DFT results

Q: What does r2SCAN give for beta-CeS2?
A: The local magnetic moment on Ce is 0.98 μB.

Task: estimate the r2SCAN result for Mn3Co4Ga (I4/mmm).
Answer: local magnetic moment on Co 1.00 μB and local magnetic moment on Ga -0.09 μB

Q: What does r2SCAN give for Al1 Pd14 V1 (P4/mmm)?
A: The local magnetic moment on V is 1.56 μB.

Task: estimate the r2SCAN+rVV10 result for Am1 Cl4 (P-1).
Answer: local magnetic moment on Am 5.74 μB

Q: What does r2SCAN+rVV10 give for ordered RbEuSb0.5As0.5 (P4mm)?
A: The local magnetic moment on Eu is 6.87 μB, the local magnetic moment on Sb is -0.07 μB and the local magnetic moment on As is -0.08 μB.

Q: What does r2SCAN+U+rVV10 give for V(NH3)3F3 (P21/c)?
A: The local magnetic moment on V is 1.49 μB.

Q: What does r2SCAN give for Sc6NiRh2 (Fmmm)?
A: The local magnetic moment on Ni is 0.49 μB and the local magnetic moment on Rh is 0.16 μB.

Q: What does r2SCAN give for Mn1 Ta8 (I4/mmm)?
A: The local magnetic moment on Mn is 2.91 μB.

Task: estimate the r2SCAN result for RbYbF3 (Pm-3m).
Answer: local magnetic moment on Yb 0.11 μB

Task: estimate the r2SCAN result for Ag2 Ni1 Pd6 (Fmmm).
Answer: local magnetic moment on Ni 1.25 μB

Q: What does r2SCAN+U give for Ba1 I8 K2 U1 (P2/m)?
A: The local magnetic moment on U is 2.05 μB.

Q: What does r2SCAN+rVV10 give for C12H8Eu2N4O14 (C2/c)?
A: The local magnetic moment on Eu is 5.97 μB.

Q: What does r2SCAN give for Fr2NaHgF6 (Fm-3m)?
A: The local magnetic moment on Hg is 0.29 μB and the local magnetic moment on F is 0.12 μB.

Q: What does r2SCAN+U give for Br8 K2 Pb1 U1 (P2/m)?
A: The local magnetic moment on U is 1.94 μB.

Task: estimate the r2SCAN result for Li4 Mn3 S8 Ta1 (R-3m).
Answer: local magnetic moment on Ta 0.07 μB

Task: estimate the r2SCAN+U result for As2 Ce1 La1 O8 (I-4m2).
Answer: local magnetic moment on Ce 0.95 μB

Task: estimate the r2SCAN result for Fe4 Zn1 (I4/m).
Answer: local magnetic moment on Fe 2.82 μB and local magnetic moment on Zn -0.09 μB

Q: What does r2SCAN give for Fe3Ni12Pt (P4/mmm)?
A: The local magnetic moment on Pt is 0.25 μB.

Task: estimate the r2SCAN result for Al1 Sc1 Y1 (P-62m).
Answer: local magnetic moment on Y 0.30 μB and local magnetic moment on Sc 0.41 μB

Q: What does r2SCAN give for Ce1 Fe2 H6 (P6/mmm)?
A: The local magnetic moment on Ce is 0.91 μB and the local magnetic moment on Fe is 2.15 μB.

Q: What does r2SCAN give for PaFeNiH6 (P-6m2)?
A: The local magnetic moment on Pa is -0.67 μB, the local magnetic moment on Fe is 1.50 μB and the local magnetic moment on Ni is -0.07 μB.

Q: What does r2SCAN+rVV10 give for Cl1 H1 Pa1 (R-3m)?
A: The local magnetic moment on Pa is 0.53 μB.

Task: estimate the r2SCAN+rVV10 result for Ac2 Cs3 Np1 Te6 (C2/m).
Answer: local magnetic moment on Np 3.87 μB

Task: estimate the r2SCAN result for Cr11 Ni1 S16 (P-1).
Answer: local magnetic moment on Ni -1.16 μB

Q: What does r2SCAN+U give for Cs1 O8 P2 Pu1 (P-3)?
A: The local magnetic moment on Pu is 2.86 μB.

Task: estimate the r2SCAN result for EuZrSi3O9 (P-6c2).
Answer: local magnetic moment on Eu 6.82 μB

Q: What does r2SCAN+rVV10 give for Br6 In1 Np1 Rb2 (P2_1/c)?
A: The local magnetic moment on Np is 3.75 μB.

Q: What does r2SCAN give for Cr1 Ir2 Pt1 (P4/mmm)?
A: The local magnetic moment on Cr is 2.58 μB, the local magnetic moment on Ir is -0.27 μB and the local magnetic moment on Pt is -0.11 μB.

Task: estimate the r2SCAN result for Ce1 Pd2 Zn3 (P6/mmm).
Answer: local magnetic moment on Ce 1.01 μB and local magnetic moment on Pd 0.03 μB

Q: What does r2SCAN+U give for MgInNpBr6 (P-31c)?
A: The local magnetic moment on Np is 3.78 μB.

Q: What does r2SCAN give for As2 Cu4 Eu1 (R-3m)?
A: The local magnetic moment on Eu is 6.74 μB and the local magnetic moment on As is -0.03 μB.

Q: What does r2SCAN give for Mn1 Pt3 Sb4 Sr2 (P-4m2)?
A: The local magnetic moment on Mn is 4.08 μB.